DFT results

adsorbate-free GaN(101̄0), ordered monolayer of the carboxylic acid C12H24O2 (R-COOH → RCOO* + H*, R = undecyl, H* on a surface anion), areal density 2.43 nm⁻², 2-molecule supercell; BEEF-vdW on rev-vdW-DF2 geometries (remark: not checked against measurements); reaction energy per molecule (from the uncoated surface and the gas, negative if favourable): -3.79 eV
pristine (110) surface of rutile GeO₂, ordered monolayer of the carboxylic acid C5H10O2 (R-COOH → RCOO* + H*, R = butyl, H* on a surface anion), areal density 4.2 nm⁻², 3-molecule supercell; optB88-vdW on rev-vdW-DF2 geometries (remark: not checked against measurements; sensitive to the slab's thickness; protons moved, so the layer isn't quite the equation's product); reaction energy per molecule (from the uncoated surface and the gas, negative if favourable): -2.25 eV
pristine (111) facet of Pt, ordered monolayer of the amine C18H39N (R-NH2 → RNH2*, R = octadecyl), areal density 5 nm⁻², 1-molecule supercell; rev-vdW-DF2 (remark: not checked against measurements); reaction energy per molecule (from the uncoated surface and the gas, negative if favourable): -2.31 eV; reaction energy per area (from the uncoated surface and the gas, negative if favourable): -11.5 eV/nm²; work function of the uncoated surface: 5.99 eV
adsorbate-free AlN(101̄0), ordered monolayer of the phosphonic acid C10H6F17O3P (R-PO(OH)2 → RPO3H* + H*, R = 1H,1H,2H,2H-perfluorodecyl, H* on a surface anion), areal density 2.16 nm⁻², 1-molecule supercell; r2SCAN+rVV10 on rev-vdW-DF2 geometries (remark: not checked against measurements; protons moved, so the layer isn't quite the equation's product); reaction energy per molecule (from the uncoated surface and the gas, negative if favourable): -7.79 eV